Simulation summary

| Formula | System | Theory | Remark | Result |
|---|---|---|---|---|
| reaction [Cu(H2O)6]²⁺ + C4H13N3 ⇌ [Cu(C4H13N3)(H2O)2]²⁺ + 4 H2O in aqueous solution | ligand, in any protonation state: diethylenetriamine | LC-ωPBE-D3(BJ)/SMD//B3LYP-D4 with no outer waters | the same calculation in ωB97M-V/SMD missed its lab check; the method's mean absolute error on like measurements is 8.8 log units | log10 of the binding constant at 25 °C 35.4 |
| a Ge dangling bond (backed by three Ge) near the interface of Al2O3 on Ge(001) | 0.6 Å into the Ge from interface 2, the lower (001) face of Ge against Al2O3, total charge +1, reaction: Ge-H + H on an anion → bare Ge + H2 | r2SCAN | one path at one site in one model; a lower spin state wasn't relaxed; not checked against measurements | energy of the final state relative to the neutral dangling bond alone, H2 in the gas and a hole at the valence edge of Ge 0.52 eV |